Li2HfF6 (lithium hexafluorohafnate) (P-31m)
functional: r2SCAN+rVV10
total magnetic moment per atom: 0.00 μB per atom